Q: What does r²SCAN give for an O atom (bonded to 2 In and 1 Ga; to 3 In and 1 Ga without the defect; 1.94 Å from the defect) at an O vacancy (charge +2; the missing O was bonded to 2 In and 1 Ga; nearest metals In at 2.1 Å, In at 2.7 Å, Ga at 3.0 Å, Ga at 3.0 Å and Ga at 3.2 Å) in a-In-Ga-O (cation ratio In:Ga = 1:1) (remark: such values missed their lab check; a learned potential made the glass; includes a lasting rearrangement of the glass)?
A: The C_Q (e²qQ/h) of ¹⁷O is 4.93 MHz and the electric field gradient asymmetry parameter is 0.42.

Task: estimate the r²SCAN result for an O atom (bonded to 1 In and 2 Ga; 3.07 Å from the defect) at an O vacancy with two H 4.2 and 7.2 Å away (charge +2; as one H on metal and a hydroxyl; the missing O was bonded to 3 Ga; the metals nearest to the vacant site are Ga at 1.9 Å, Ga at 2.2 Å, Ga at 2.3 Å, Ga at 3.0 Å and Ga at 3.0 Å) in a-In-Ga-O (cation ratio In:Ga = 1:5) (remark: such values missed their lab check; a learned potential made the glass).
Answer: C_Q (e²qQ/h) of ¹⁷O 5.53 MHz and electric field gradient asymmetry parameter 0.35

Task: estimate the LAK on r2SCAN geometries result for an O atom (bonded to 3 In; 3.06 Å from the defect) at an O vacancy with one H 2.4 Å away (charge -1; as H on metal; the missing O was bonded to 1 In and 3 Zn; the metals nearest to the vacant site are In at 1.7 Å, Zn at 1.8 Å, Zn at 2.0 Å, Zn at 2.3 Å and In at 3.3 Å) in a-In-Zn-O (cation ratio In:Zn = 1:3) (remark: such values missed their lab check; a learned potential made the glass; it may ionize in a larger cell; metals trap two of the electrons, and in HSE06 such forms are almost never as stable as charge +1).
Answer: C_Q (e²qQ/h) of ¹⁷O 4.19 MHz

Q: What does LAK on r2SCAN geometries give for an O atom (bonded to 1 Ga and 3 Zn; 3.26 Å from the defect) at interstitial H (charge -1; as H on metal; nearest metals Zn at 1.7 Å, Zn at 1.7 Å, Ga at 2.6 Å, Ga at 3.0 Å and Zn at 3.4 Å) in a-Ga-Zn-O (cation ratio Ga:Zn = 1:1) (remark: such values missed their lab check; a learned potential made the glass; the structure isn't a minimum in HSE06; usually not the lowest form at this charge; the sign means little, as η is near 1)?
A: The C_Q (e²qQ/h) of ¹⁷O is 2.91 MHz.

Q: What does HSE06 on r2SCAN geometries give for an O atom (bonded to 2 In, 1 Ga and 1 Zn; 2.78 Å from the defect) at an O vacancy with one H 2.3 Å away (charge -1; as H on metal; the missing O was bonded to 1 In and 2 Ga; the metals nearest to the vacant site are Ga at 1.7 Å, In at 1.7 Å, Ga at 2.2 Å, Zn at 3.2 Å and In at 3.2 Å) in amorphous multicomponent oxide with In, Ga and Zn cations in a mole ratio of 2:1:1 (remark: such values missed their lab check; a learned potential made the glass; it may ionize in a larger cell; metals trap two of the electrons, and in HSE06 such forms are almost never as stable as charge +1)?
A: The C_Q (e²qQ/h) of ¹⁷O is -2.45 MHz.

Task: estimate the r²SCAN result for an O atom (bonded to 1 In, 1 Ga and 1 Zn; 3.24 Å from the defect) at an O vacancy holding one H (charge -1; as H on metal; the missing O was bonded to 3 In and 1 Zn; nearest metals In at 1.7 Å, Zn at 1.7 Å, In at 2.1 Å, In at 2.5 Å and Ga at 3.6 Å) in amorphous-phase InGaZnO₄ (remark: such values missed their lab check; a learned potential made the glass; it may ionize in a larger cell; metals trap two of the electrons, and in HSE06 such forms are almost never as stable as charge +1).
Answer: C_Q (e²qQ/h) of ¹⁷O 4.46 MHz and electric field gradient asymmetry parameter 0.44

Q: What does LAK on r2SCAN geometries give for an O atom (bonded to 1 Ga and 2 Zn; 2.71 Å from the defect) at an O vacancy with one H 2.1 Å away (charge -1; as H on metal; the missing O was bonded to 1 In and 3 Zn; the metals nearest to the vacant site are Zn at 1.6 Å, Zn at 1.9 Å, In at 2.0 Å, Zn at 2.7 Å and Zn at 3.3 Å) in amorphous multicomponent oxide with In, Ga and Zn cations in a mole ratio of 3:1:1 (remark: such values missed their lab check; a learned potential made the glass; it may ionize in a larger cell; metals trap two of the electrons, and in HSE06 such forms are almost never as stable as charge +1; the sign means little, as η is near 1)?
A: The C_Q (e²qQ/h) of ¹⁷O is 4.08 MHz.

Task: estimate the r2SCAN with semicore states result for an O atom (bonded to 3 Ga at 1.84 to 2.02 Å) in amorphous-phase Ga₂O₃ (pristine structure from quench run 5) (remark: such values missed their lab check; a learned potential made the glass).
Answer: C_Q (e²qQ/h) of ¹⁷O 5.86 MHz

Q: What does HSE06 on r2SCAN geometries give for an O atom (bonded to 2 In and 2 Zn; 2.86 Å from the defect) at an O vacancy holding two H (charge +2; as one H on metal and a hydroxyl; the missing O was bonded to 4 Zn; nearest metals Zn at 1.9 Å, Zn at 1.9 Å, Zn at 2.0 Å, Zn at 2.0 Å and Ga at 3.6 Å) in amorphous multicomponent oxide with In, Ga and Zn cations in a mole ratio of 5:1:6 (remark: such values missed their lab check; a learned potential made the glass; the sign means little, as η is near 1)?
A: The C_Q (e²qQ/h) of ¹⁷O is -4.39 MHz.

Q: What does r²SCAN give for an O atom (neighbours Ga at 1.82 Å (which has 5 O), Ga at 1.82 Å (4 O), Zn at 1.98 Å (4 O); 2.67 Å from the defect) at interstitial H (charge -1; as H on metal; nearest metals Ga at 1.5 Å, Zn at 2.4 Å, Ga at 2.5 Å, Ga at 2.9 Å and Ga at 3.3 Å) in a-Ga-Zn-O (cation ratio Ga:Zn = 2:1) (remark: such values missed their lab check; a learned potential made the glass; usually not the lowest form at this charge)?
A: The C_Q (e²qQ/h) of ¹⁷O is 5.35 MHz and the electric field gradient asymmetry parameter is 0.85.

Q: What does LAK on r2SCAN geometries give for an O atom (bonded to 4 In; 3.07 Å from the defect) at interstitial H (charge -1; as a hydroxyl; nearest metals Zn at 2.4 Å, Zn at 2.5 Å, In at 2.7 Å, In at 2.8 Å and In at 3.0 Å) in a-In-Zn-O (cation ratio In:Zn = 2:1) (remark: such values missed their lab check; a learned potential made the glass; metals trap two of the electrons, and in HSE06 such forms are almost never as stable as charge +1; includes a lasting rearrangement of the glass)?
A: The C_Q (e²qQ/h) of ¹⁷O is -1.59 MHz.

Q: What does LAK on r2SCAN geometries give for an O atom (bonded to 4 In; 2.81 Å from the defect) at an O vacancy (charge +2; the missing O was bonded to 3 In; nearest metals In at 2.1 Å, In at 2.2 Å, In at 2.5 Å, In at 3.4 Å and In at 3.8 Å) in amorphous-phase In₂O₃ (remark: such values missed their lab check; a learned potential made the glass)?
A: The C_Q (e²qQ/h) of ¹⁷O is 2.04 MHz.